{"formula": "hexagonal Ti2 V1", "sg": "P-6m2", "xc": "revPBE", "density of states within about 0.2 eV of the Fermi level [states/eV per atom]": 1.403, "mean Fermi velocity [10⁵ m/s]": 2.142}